Relaxed structures from a DFT study of O on Ge's site at the intrinsic stacking fault on (111) in Ge (Fd-3m)

They can include metastable forms, forms that only their symmetry keeps from distorting, and reference structures, such as a clean host or a free molecule. Many lattices were held, and may come from another functional. Learned potentials proposed many of the starting structures, and made any amorphous part.

A periodic cell with the fault and a point defect at one site (191 Ge and 1 O atoms), relaxed in r2SCAN:
192
Lattice="12.0491 -6.9566 0 0 13.9131 0 0 0 26.2725" pbc="T T T"
Ge 10.043 -3.502 2.449
Ge 4.02 -0.016 2.445
Ge 8.035 -0.015 2.439
Ge 2.007 3.455 2.45
Ge 10.039 3.463 2.447
Ge 0 6.933 2.432
Ge 4.015 6.942 2.44
Ge 8.03 6.94 2.445
Ge 2.011 10.42 2.447
Ge 0 13.897 2.444
Ge 6.012 3.457 2.459
Ge 6.038 10.414 2.459
Ge 0.001 9.248 3.248
Ge 6.031 -1.176 3.264
Ge 10.042 -1.181 3.257
Ge 0.001 2.295 3.279
Ge 4.004 2.291 3.294
Ge 8.029 2.302 3.266
Ge 2.009 5.775 3.257
Ge 6.02 5.78 3.264
Ge 10.041 5.784 3.266
Ge 8.047 9.247 3.293
Ge 4.022 9.258 3.265
Ge 2.01 12.741 3.266
Ge 6.034 -1.189 5.724
Ge 10.041 -1.198 5.716
Ge 0 2.282 5.747
Ge 8.024 2.291 5.727
Ge 2.009 5.759 5.716
Ge 6.015 5.767 5.724
Ge 10.041 5.77 5.728
Ge 0 9.221 5.702
Ge 4.026 9.248 5.726
Ge 2.008 12.727 5.729
Ge 3.991 2.27 5.767
Ge 8.06 9.226 5.766
Ge 10.034 1.119 6.527
Ge 0.001 4.607 6.547
Ge 8.027 4.614 6.536
Ge 2.017 8.076 6.527
Ge 0.001 11.539 6.499
Ge 4.024 11.571 6.535
Ge 8.04 -2.356 6.55
Ge 1.973 1.107 6.623
Ge 6.02 1.125 6.556
Ge 4.011 4.601 6.551
Ge 6.031 8.082 6.556
Ge 10.078 8.063 6.624
Ge 12.048 4.485 8.939
Ge 8.043 -2.372 9.008
Ge 6.023 1.12 9.015
Ge 10.025 1.093 8.98
Ge 0 4.597 9.005
Ge 4.006 4.585 9.008
Ge 8.02 4.615 8.989
Ge 2.023 8.05 8.98
Ge 6.027 8.076 9.015
Ge 4.027 11.572 8.988
Ge 1.96 1.077 9.117
Ge 10.088 8.034 9.117
Ge 8.026 -0.052 9.826
Ge 6.023 3.445 9.822
Ge 10.006 3.405 9.78
Ge 0 6.924 9.81
Ge 4.024 6.906 9.826
Ge 2.043 10.362 9.778
Ge 6.025 10.402 9.82
Ge 10.055 -3.52 9.856
Ge 4.015 -0.033 9.856
Ge 1.994 3.436 9.856
Ge 8.034 6.924 9.857
Ge 0.001 13.644 9.964
O 0.005 13.179 11.763
Ge 9.999 3.474 12.242
Ge 2.051 10.432 12.241
Ge 6.034 -3.456 12.292
Ge 10.062 -3.459 12.323
Ge 7.998 0.011 12.298
Ge 3.872 0.051 12.323
Ge 1.989 3.497 12.324
Ge 6.015 3.502 12.294
Ge 0.001 6.994 12.281
Ge 4.051 6.975 12.298
Ge 8.177 7.008 12.324
Ge 0.002 11.654 12.827
Ge 10.297 -5.769 13.131
Ge 4.018 -2.279 13.109
Ge 8.037 -2.303 13.136
Ge 1.756 1.188 13.133
Ge 5.959 1.183 13.123
Ge 10.032 1.179 13.114
Ge 0.002 4.701 13.124
Ge 4.014 4.658 13.134
Ge 8.032 4.677 13.108
Ge 2.024 8.139 13.116
Ge 6.09 8.14 13.124
Ge 0 11.749 15.412
Ge 10.044 -5.726 15.586
Ge 4.016 -2.291 15.581
Ge 8.034 -2.277 15.602
Ge 2.005 1.23 15.588
Ge 6.011 1.198 15.593
Ge 10.046 1.213 15.585
Ge 0 4.693 15.598
Ge 4.015 4.681 15.601
Ge 8.033 4.665 15.581
Ge 2.005 8.17 15.587
Ge 6.038 8.154 15.594
Ge 10.087 3.557 16.344
Ge 1.963 10.514 16.345
Ge 6.027 -3.441 16.419
Ge 10.047 -3.424 16.433
Ge 4.004 0.028 16.404
Ge 8.033 0.049 16.411
Ge 0 0.079 16.439
Ge 2.004 3.533 16.432
Ge 6.023 3.516 16.417
Ge 0 7.006 16.416
Ge 4.018 7.006 16.413
Ge 8.047 6.986 16.405
Ge 10.06 3.524 18.825
Ge 1.988 10.48 18.826
Ge 6.024 -3.449 18.873
Ge 10.045 -3.444 18.886
Ge 0 0.023 18.89
Ge 4.009 0.027 18.866
Ge 8.033 0.032 18.87
Ge 2.004 3.513 18.885
Ge 6.025 3.508 18.872
Ge 0 6.994 18.873
Ge 4.016 6.989 18.871
Ge 8.04 6.983 18.867
Ge 8.034 -4.612 19.69
Ge 2.009 -1.135 19.698
Ge 6.024 -1.13 19.689
Ge 10.043 -1.125 19.698
Ge 0.001 2.344 19.701
Ge 4.016 2.345 19.689
Ge 8.05 2.358 19.666
Ge 2.007 5.832 19.697
Ge 6.027 5.827 19.689
Ge 10.042 5.822 19.697
Ge 0 9.314 19.68
Ge 4 9.314 19.668
Ge 8.041 2.341 22.136
Ge 0 9.297 22.145
Ge 4.008 9.297 22.137
Ge 8.032 -4.623 22.151
Ge 2.012 -1.148 22.158
Ge 6.025 -1.142 22.151
Ge 10.042 -1.14 22.158
Ge 0 2.333 22.159
Ge 4.017 2.334 22.15
Ge 2.007 5.816 22.157
Ge 6.024 5.814 22.152
Ge 10.038 5.809 22.158
Ge 10.04 -5.785 22.974
Ge 4.021 -2.306 22.978
Ge 8.034 -2.305 22.973
Ge 2.011 1.172 22.974
Ge 6.032 1.178 22.964
Ge 10.043 1.179 22.97
Ge 0.001 4.651 22.976
Ge 4.016 4.651 22.973
Ge 8.03 4.651 22.978
Ge 2.007 8.136 22.97
Ge 6.018 8.134 22.965
Ge 0.001 11.609 22.976
Ge 4.023 -2.321 25.442
Ge 8.035 -2.32 25.436
Ge 2.01 1.157 25.434
Ge 6.028 1.162 25.429
Ge 10.042 1.163 25.431
Ge 0 4.633 25.436
Ge 4.014 4.637 25.436
Ge 8.027 4.635 25.441
Ge 2.007 8.119 25.432
Ge 6.021 8.118 25.429
Ge 10.039 8.113 25.434
Ge 0 11.594 25.437
Ge 0.001 6.953 26.246
Ge 6.033 -3.483 26.266
Ge 10.042 -3.485 26.259
Ge 0.001 -0.002 26.255
Ge 4.022 -0.001 26.254
Ge 8.035 0 26.251
Ge 2.009 3.472 26.259
Ge 6.018 3.473 26.266
Ge 10.04 3.478 26.258
Ge 4.015 6.956 26.251
Ge 8.029 6.956 26.254
Ge 2.011 10.435 26.258

A periodic cell with the fault and a point defect at one site (191 Ge and 1 O atoms), relaxed in r2SCAN:
192
Lattice="12.0491 -6.9566 0 0 13.9131 0 0 0 26.2725" pbc="T T T"
Ge 12.035 -6.949 2.442
Ge 6.005 -3.467 2.432
Ge 10.026 -3.469 2.446
Ge 3.997 0.011 2.445
Ge 8.018 0.007 2.437
Ge 1.993 3.489 2.442
Ge 10.024 3.485 2.441
Ge 4.003 6.965 2.437
Ge 8.017 6.964 2.446
Ge 1.99 10.446 2.445
Ge 12.035 0.02 2.454
Ge 6 3.481 2.453
Ge 8.011 -4.624 3.256
Ge 12.036 -4.629 3.262
Ge 1.99 -1.149 3.27
Ge 6.008 -1.148 3.255
Ge 10.027 -1.146 3.263
Ge 3.987 2.323 3.284
Ge 8.015 2.325 3.26
Ge 12.031 2.344 3.285
Ge 1.995 5.81 3.261
Ge 6.006 5.804 3.263
Ge 10.027 5.805 3.262
Ge 3.999 9.285 3.255
Ge 7.993 -4.616 5.714
Ge 12.026 -4.626 5.726
Ge 1.982 -1.144 5.737
Ge 5.998 -1.143 5.714
Ge 10.022 -1.142 5.724
Ge 8.007 2.328 5.72
Ge 1.987 5.815 5.72
Ge 5.998 5.804 5.723
Ge 10.019 5.811 5.726
Ge 3.988 9.29 5.713
Ge 3.968 2.322 5.757
Ge 12.022 2.358 5.758
Ge 10.005 -5.776 6.514
Ge 3.995 -2.306 6.538
Ge 8.006 -2.294 6.532
Ge 12.031 -2.303 6.537
Ge 5.995 1.172 6.542
Ge 8.01 4.646 6.536
Ge 1.983 8.136 6.542
Ge 5.99 8.128 6.532
Ge 1.951 1.154 6.6
Ge 10.017 1.179 6.55
Ge 3.987 4.649 6.551
Ge 12.026 4.691 6.601
Ge 7.998 -2.283 8.987
Ge 12.028 -2.309 8.991
Ge 5.977 1.176 8.999
Ge 10.012 1.181 9.009
Ge 8.011 4.648 8.99
Ge 3.981 4.65 9.009
Ge 1.968 8.146 8.999
Ge 5.974 8.126 8.986
Ge 9.983 8.147 8.969
Ge 3.991 11.607 8.995
Ge 1.893 1.142 9.092
Ge 12.006 4.745 9.094
Ge 6.005 -3.467 9.806
Ge 10.001 -3.442 9.787
Ge 3.967 0.008 9.823
Ge 7.997 0.03 9.821
Ge 12.023 0.011 9.813
Ge 1.978 3.474 9.831
Ge 6.001 3.494 9.813
Ge 10.029 3.506 9.83
Ge 3.972 6.972 9.821
Ge 7.98 6.971 9.787
Ge 1.977 10.472 9.823
Ge 11.877 -6.857 10.073
Ge 10.046 -3.49 12.255
Ge 4.078 -0.058 12.29
Ge 8.082 0.039 12.295
Ge 1.922 3.3 12.3
Ge 6.038 3.469 12.286
Ge 10.151 3.64 12.3
Ge 0.017 6.95 12.287
Ge 4.006 6.892 12.295
Ge 8.046 6.958 12.254
Ge 2.089 10.41 12.291
Ge 6.07 10.407 12.279
O 0.708 13.501 12.737
Ge 10.175 -5.874 12.859
Ge 4.089 -2.362 13.126
Ge 8.062 -2.315 13.112
Ge 12.043 -2.341 13.105
Ge 6.05 1.156 13.123
Ge 10.11 1.252 13.11
Ge 3.967 4.529 13.111
Ge 8.048 4.654 13.105
Ge 2.025 8.094 13.124
Ge 6.033 8.085 13.112
Ge 1.988 0.872 13.18
Ge 0.237 11.752 13.182
Ge 10.105 -5.834 15.413
Ge 4.05 -2.338 15.6
Ge 8.062 -2.336 15.583
Ge 2.024 1.117 15.635
Ge 6.047 1.147 15.595
Ge 10.07 1.159 15.585
Ge 0.014 4.627 15.579
Ge 4.031 4.614 15.585
Ge 8.049 4.631 15.579
Ge 2.03 8.103 15.595
Ge 6.055 8.1 15.582
Ge 0.044 11.602 15.637
Ge 6.057 -3.496 16.415
Ge 10.071 -3.529 16.359
Ge -0.001 0.003 16.444
Ge 4.05 -0.022 16.432
Ge 8.063 -0.012 16.405
Ge 2.022 3.461 16.404
Ge 6.046 3.467 16.412
Ge 10.063 3.476 16.404
Ge 0.022 6.945 16.412
Ge 4.043 6.939 16.405
Ge 8.093 6.958 16.359
Ge 2.045 10.419 16.432
Ge 10.059 -3.507 18.834
Ge 8.066 6.955 18.834
Ge 6.046 -3.491 18.872
Ge 0.004 -0.003 18.895
Ge 4.038 -0.013 18.885
Ge 8.052 -0.01 18.865
Ge 2.018 3.464 18.865
Ge 6.041 3.468 18.868
Ge 10.057 3.476 18.866
Ge 0.016 6.947 18.869
Ge 4.034 6.944 18.865
Ge 2.031 10.422 18.885
Ge 8.054 -4.65 19.683
Ge 2.021 -1.166 19.692
Ge 6.047 -1.171 19.695
Ge 10.058 -1.181 19.67
Ge 0.012 2.316 19.701
Ge 4.03 2.312 19.688
Ge 8.051 2.311 19.686
Ge 2.024 5.786 19.686
Ge 6.053 5.794 19.67
Ge 10.05 5.79 19.7
Ge 0.013 9.268 19.689
Ge 4.038 9.262 19.695
Ge 8.042 -4.643 22.145
Ge 10.048 -1.171 22.137
Ge 4.022 2.317 22.149
Ge 8.039 2.314 22.149
Ge 2.015 5.794 22.149
Ge 6.037 5.796 22.137
Ge 0.005 9.272 22.149
Ge 2.012 -1.162 22.152
Ge 6.034 -1.165 22.154
Ge 0.004 2.321 22.16
Ge 10.041 5.793 22.159
Ge 4.026 9.27 22.155
Ge 10.046 -5.799 22.977
Ge 4.021 -2.321 22.971
Ge 8.042 -2.324 22.97
Ge 2.013 1.159 22.971
Ge 6.029 1.157 22.97
Ge 10.046 1.152 22.963
Ge 0.006 4.64 22.978
Ge 4.027 4.638 22.963
Ge 8.034 4.633 22.977
Ge 2.013 8.114 22.97
Ge 6.034 8.112 22.97
Ge 0.003 11.592 22.972
Ge 10.035 -5.794 25.437
Ge 4.009 -2.314 25.432
Ge 8.03 -2.318 25.43
Ge 12.044 -2.31 25.44
Ge 2.003 1.164 25.432
Ge 6.019 1.162 25.432
Ge 10.036 1.159 25.427
Ge 4.014 4.642 25.427
Ge 8.023 4.638 25.439
Ge 12.043 4.64 25.432
Ge 2.003 8.12 25.432
Ge 6.022 8.118 25.43
Ge 6.018 -3.474 26.246
Ge 8.028 0.002 26.249
Ge 4.012 6.961 26.249
Ge 12.044 -6.953 26.253
Ge 10.036 -3.473 26.258
Ge 4.009 0.006 26.255
Ge 12.044 0.012 26.262
Ge 2.005 3.484 26.252
Ge 6.013 3.478 26.261
Ge 10.034 3.479 26.251
Ge 8.027 6.959 26.258
Ge 2 10.44 26.255

A periodic cell with the fault and a point defect at one site (191 Ge and 1 O atoms), relaxed in r2SCAN:
192
Lattice="12.0491 -6.9566 0 0 13.9131 0 0 0 26.2725" pbc="T T T"
Ge 10.038 -3.471 2.442
Ge 0.001 0 2.435
Ge 4.025 0 2.443
Ge 8.034 0 2.449
Ge 2.013 3.486 2.443
Ge 10.038 3.471 2.442
Ge 4.017 6.957 2.449
Ge 8.026 6.957 2.443
Ge 2.013 10.428 2.442
Ge 6.031 -3.481 2.456
Ge 6.021 3.476 2.455
Ge 0.001 6.963 2.456
Ge 2.016 -1.163 3.238
Ge 0.001 2.326 3.238
Ge 10.036 5.794 3.238
Ge 8.043 -4.642 3.276
Ge 6.031 -1.162 3.274
Ge 10.043 -1.153 3.274
Ge 4.011 2.315 3.274
Ge 8.029 2.317 3.273
Ge 2.01 5.804 3.274
Ge 6.021 5.795 3.273
Ge 0.002 9.285 3.275
Ge 4.023 9.273 3.274
Ge 8.041 -4.641 5.743
Ge 2.015 -1.163 5.688
Ge 6.029 -1.164 5.736
Ge 10.044 -1.154 5.736
Ge 0.001 2.326 5.688
Ge 4.013 2.317 5.74
Ge 8.029 2.319 5.736
Ge 2.007 5.803 5.736
Ge 6.022 5.793 5.736
Ge 10.036 5.794 5.689
Ge 0.001 9.284 5.743
Ge 4.023 9.275 5.736
Ge 10.071 -5.813 6.517
Ge 4.016 -2.317 6.547
Ge 1.984 1.145 6.513
Ge 0.002 4.636 6.547
Ge 8.036 4.639 6.546
Ge 0.002 11.628 6.517
Ge 8.044 -2.323 6.559
Ge 6.018 1.154 6.559
Ge 10.043 1.171 6.559
Ge 4.009 4.634 6.559
Ge 2.01 8.128 6.559
Ge 6.036 8.111 6.559
Ge 10.286 -5.936 8.966
Ge 8.086 -2.373 9.016
Ge 4.036 -2.33 9.005
O 0.009 0.005 8.964
Ge 1.771 1.022 8.961
Ge 5.952 1.141 9.015
Ge 10.063 1.233 9.016
Ge 3.965 4.583 9.015
Ge 8.015 4.627 9.005
Ge 0 4.659 9.005
Ge 6.1 8.098 9.016
Ge 1.989 8.189 9.015
Ge 0.002 11.874 8.967
Ge 6.046 -3.49 9.842
Ge 8.034 0.001 9.835
Ge 6.006 3.467 9.842
Ge 0.001 6.98 9.842
Ge 4.018 6.957 9.835
Ge 10.131 -3.566 9.852
Ge 3.898 -0.032 9.851
Ge 1.921 3.391 9.851
Ge 10.074 3.601 9.852
Ge 8.156 6.924 9.853
Ge 1.978 10.555 9.852
Ge 12.046 6.954 12.044
Ge 6.022 -3.478 12.316
Ge 10.054 -3.519 12.33
Ge 3.974 0.008 12.329
Ge 8.032 -0.001 12.309
Ge 1.994 3.437 12.329
Ge 6.026 3.478 12.317
Ge 10.068 3.509 12.33
Ge 0 6.954 12.316
Ge 4.016 6.956 12.309
Ge 8.073 6.964 12.33
Ge 1.979 10.466 12.329
Ge 8.044 -2.328 13.12
Ge 12.048 -2.326 13.136
Ge 1.923 1.11 13.138
Ge 6.01 1.151 13.12
Ge 10.04 1.173 13.12
Ge 4.002 4.628 13.12
Ge 8.036 4.639 13.137
Ge 12.047 4.73 13.142
Ge 2.006 8.13 13.12
Ge 6.036 8.108 13.12
Ge 10.121 8.067 13.142
Ge 4.009 11.596 13.136
Ge 10.047 -5.802 15.616
Ge 4.017 -2.32 15.612
Ge 8.039 -2.322 15.601
Ge 2 1.155 15.613
Ge 6.018 1.154 15.601
Ge 10.04 1.166 15.601
Ge 0 4.639 15.612
Ge 4.009 4.634 15.601
Ge 8.03 4.636 15.613
Ge 2.009 8.122 15.601
Ge 6.03 8.111 15.601
Ge -0.001 11.601 15.616
Ge 6.029 -3.481 16.423
Ge 10.044 -3.481 16.431
Ge 4.012 -0.001 16.431
Ge 8.033 0 16.419
Ge 2.005 3.474 16.431
Ge 6.02 3.476 16.423
Ge 10.042 3.482 16.433
Ge 0 6.961 16.423
Ge 4.017 6.956 16.419
Ge 8.037 6.955 16.433
Ge 2.007 10.439 16.432
Ge 0 0 16.452
Ge 10.041 -3.479 18.887
Ge 4.015 -0.003 18.887
Ge 8.032 -0.001 18.88
Ge 2.006 3.477 18.887
Ge 6.021 3.475 18.881
Ge 10.038 3.477 18.889
Ge -0.001 6.959 18.881
Ge 4.016 6.955 18.88
Ge 8.031 6.954 18.889
Ge 2.009 10.434 18.888
Ge 6.027 10.432 18.881
Ge -0.001 13.912 18.902
Ge 8.033 -4.639 19.704
Ge 2.009 -1.161 19.711
Ge 6.025 -1.162 19.7
Ge 10.041 -1.158 19.701
Ge 0 2.32 19.711
Ge 4.015 2.317 19.703
Ge 8.03 2.317 19.702
Ge 2.007 5.798 19.7
Ge 6.022 5.794 19.702
Ge 10.039 5.796 19.711
Ge 0 9.276 19.704
Ge 4.018 9.274 19.701
Ge 8.032 -4.638 22.162
Ge 2.01 -1.162 22.169
Ge 6.025 -1.16 22.16
Ge 10.041 -1.159 22.16
Ge -0.001 2.321 22.169
Ge 4.017 2.319 22.162
Ge 8.031 2.317 22.161
Ge 2.008 5.798 22.16
Ge 6.023 5.796 22.161
Ge 10.038 5.795 22.169
Ge 0 9.274 22.162
Ge 4.017 9.274 22.16
Ge 10.04 -5.796 22.983
Ge 4.021 -2.321 22.984
Ge 8.033 -2.318 22.98
Ge 2.01 1.16 22.983
Ge 6.025 1.159 22.98
Ge 10.041 1.159 22.98
Ge 0 4.642 22.985
Ge 4.017 4.638 22.98
Ge 8.029 4.635 22.985
Ge 2.009 8.115 22.98
Ge 6.024 8.116 22.98
Ge 0 11.592 22.983
Ge 10.038 -5.796 25.441
Ge 4.02 -2.321 25.445
Ge 8.031 -2.317 25.438
Ge 2.011 1.161 25.441
Ge 6.027 1.16 25.439
Ge 10.041 1.157 25.438
Ge 0 4.642 25.445
Ge 4.018 4.639 25.439
Ge 8.03 4.636 25.444
Ge 2.009 8.113 25.438
Ge 6.023 8.117 25.438
Ge 0 11.591 25.441
Ge 6.029 -3.48 26.265
Ge 10.039 -3.474 26.257
Ge 0.001 0 26.252
Ge 4.022 0.001 26.257
Ge 8.034 0 26.261
Ge 2.012 3.482 26.257
Ge 6.022 3.477 26.265
Ge 10.04 3.474 26.257
Ge 0.001 6.961 26.265
Ge 4.017 6.957 26.261
Ge 8.029 6.958 26.257
Ge 2.011 10.43 26.257

A periodic cell with the fault and a point defect at one site (191 Ge and 1 O atoms), relaxed in r2SCAN:
192
Lattice="12.0491 -6.9566 0 0 13.9131 0 0 0 26.2725" pbc="T T T"
Ge 6.053 -3.475 -0.002
Ge 0.017 6.979 -0.002
Ge 10.071 -3.465 2.449
Ge 0.024 0.014 2.442
Ge 8.054 0.012 2.439
Ge 6.05 3.493 2.432
Ge 10.067 3.492 2.442
Ge 4.037 6.969 2.439
Ge 8.058 6.972 2.442
Ge 2.035 10.454 2.449
Ge 6.068 -3.477 2.469
Ge 4.038 0.013 2.451
Ge 2.03 3.491 2.451
Ge 0.022 6.993 2.469
Ge 8.088 -4.638 3.308
Ge 6.052 -1.151 3.267
Ge 2.028 -1.143 3.276
Ge 10.065 -1.141 3.263
Ge 0.024 2.328 3.276
Ge 4.048 2.337 3.261
Ge 8.058 2.333 3.255
Ge 2.029 5.816 3.267
Ge 6.049 5.812 3.255
Ge 10.065 5.811 3.256
Ge 0.027 9.323 3.308
Ge 4.045 9.287 3.263
Ge 6.049 -1.154 5.729
Ge 2.037 -1.097 5.739
Ge 10.074 -1.14 5.721
Ge 0.068 2.313 5.739
Ge 4.057 2.342 5.718
Ge 8.063 2.33 5.714
Ge 2.025 5.816 5.729
Ge 6.05 5.817 5.714
Ge 10.058 5.807 5.716
Ge 4.05 9.294 5.721
Ge 8.115 -4.646 5.797
Ge 0.034 9.351 5.797
Ge 4.03 -2.303 6.539
Ge 8.072 -2.307 6.548
Ge 6.06 1.172 6.534
Ge 10.074 1.185 6.541
Ge 0.021 4.642 6.539
Ge 8.05 4.648 6.536
Ge 4.045 4.662 6.534
Ge 2.038 8.144 6.549
Ge 6.063 8.132 6.541
Ge 10.154 -5.838 6.635
Ge 2.081 1.201 6.609
Ge 0.021 11.713 6.635
Ge 8.098 -2.368 9.001
Ge 4.043 -2.271 8.993
Ge 6.048 1.147 8.986
Ge 10.073 1.171 8.993
Ge 0.055 4.637 8.993
Ge 8.018 4.628 8.993
Ge 4.018 4.664 8.986
Ge 6.051 8.138 8.993
Ge 1.999 8.197 9.001
Ge 1.828 1.056 9.056
Ge 11.958 4.86 9.159
Ge 10.188 7.926 9.158
Ge 10.14 -3.557 9.84
Ge 6.042 -3.464 9.815
Ge 8.072 -0.019 9.817
Ge 3.987 0.059 9.757
Ge 2.045 3.423 9.757
Ge 6.016 3.473 9.807
Ge 10.017 3.492 9.839
Ge 8.033 6.928 9.839
Ge 0.022 6.964 9.815
Ge 4.02 7 9.817
Ge 1.99 10.56 9.84
O 11.35 6.553 10.168
Ge 11.897 6.868 12.057
Ge 4.006 -0.009 12.227
Ge 1.995 3.473 12.227
Ge 10.035 -3.468 12.298
Ge 8.009 -0.014 12.288
Ge 12.033 -0.009 12.287
Ge 9.994 3.44 12.3
Ge 6.01 3.469 12.281
Ge 3.994 6.942 12.288
Ge 7.977 6.934 12.3
Ge 2.014 10.424 12.298
Ge 6.009 10.424 12.287
Ge 1.927 1.112 12.938
Ge 4.009 -2.31 13.11
Ge 8.011 -2.328 13.114
Ge 10.016 1.127 13.123
Ge 5.995 1.152 13.101
Ge 0.005 4.626 13.11
Ge 3.995 4.615 13.101
Ge 8.006 4.622 13.133
Ge 12.017 4.599 13.057
Ge 1.99 8.101 13.114
Ge 5.985 8.109 13.123
Ge 9.992 8.107 13.057
Ge 1.961 1.132 15.473
Ge 4.016 -2.319 15.582
Ge 8.028 -2.327 15.588
Ge 10.031 1.15 15.594
Ge 6.012 1.154 15.577
Ge 0 4.636 15.582
Ge 4.006 4.629 15.577
Ge 8.018 4.629 15.601
Ge 12.037 4.652 15.553
Ge 1.999 8.115 15.588
Ge 6.012 8.111 15.594
Ge 10.047 8.097 15.553
Ge 10.042 -3.49 16.39
Ge 3.986 0.008 16.37
Ge 8.02 -0.006 16.412
Ge 12.044 -0.004 16.413
Ge 2 3.447 16.37
Ge 6.011 3.47 16.412
Ge 10.039 3.476 16.399
Ge 4.005 6.948 16.412
Ge 8.03 6.955 16.399
Ge 12.045 6.953 16.401
Ge 1.999 10.441 16.39
Ge 6.019 10.431 16.413
Ge 4.004 0.008 18.84
Ge 2.009 3.463 18.84
Ge 6.023 -3.478 18.869
Ge 10.043 -3.485 18.855
Ge 0.003 0.001 18.866
Ge 8.029 -0.001 18.869
Ge 6.022 3.476 18.869
Ge 10.047 3.479 18.861
Ge 0 6.954 18.869
Ge 4.014 6.954 18.869
Ge 8.037 6.96 18.861
Ge 2.003 10.439 18.855
Ge 8.035 -4.636 19.686
Ge 2.012 -1.158 19.685
Ge 6.015 -1.155 19.676
Ge 10.041 -1.164 19.682
Ge 0.004 2.321 19.685
Ge 4.015 2.317 19.685
Ge 8.036 2.321 19.683
Ge 2.008 5.786 19.676
Ge 6.029 5.798 19.684
Ge 10.045 5.799 19.683
Ge 0.003 9.276 19.686
Ge 4.013 9.277 19.682
Ge 8.042 -4.633 22.147
Ge 6.027 -1.153 22.142
Ge 10.048 -1.158 22.146
Ge 4.023 2.322 22.147
Ge 8.042 2.325 22.147
Ge 2.015 5.796 22.142
Ge 6.035 5.802 22.147
Ge 10.052 5.803 22.146
Ge 0.009 9.28 22.147
Ge 4.022 9.281 22.146
Ge 2.02 -1.155 22.151
Ge 0.01 2.327 22.151
Ge 10.053 -5.79 22.968
Ge 4.029 -2.316 22.978
Ge 8.039 -2.313 22.967
Ge 2.019 1.165 22.973
Ge 6.034 1.165 22.968
Ge 10.052 1.163 22.968
Ge 0.009 4.647 22.978
Ge 4.026 4.642 22.968
Ge 8.046 4.645 22.969
Ge 2.017 8.118 22.967
Ge 6.034 8.123 22.968
Ge 0.012 11.6 22.968
Ge 10.059 -5.786 25.43
Ge 4.039 -2.313 25.445
Ge 8.049 -2.31 25.431
Ge 2.025 1.169 25.436
Ge 6.039 1.168 25.43
Ge 10.057 1.168 25.431
Ge 4.031 4.646 25.43
Ge 8.053 4.649 25.431
Ge 0.016 4.655 25.445
Ge 2.024 8.125 25.431
Ge 6.04 8.125 25.431
Ge 0.019 11.604 25.43
Ge 6.045 3.49 26.246
Ge 10.058 -3.468 26.258
Ge 0.017 0.01 26.253
Ge 4.034 0.009 26.26
Ge 8.049 0.009 26.251
Ge 2.025 3.489 26.26
Ge 10.062 3.488 26.252
Ge 4.033 6.966 26.251
Ge 8.052 6.97 26.252
Ge 2.026 10.444 26.258
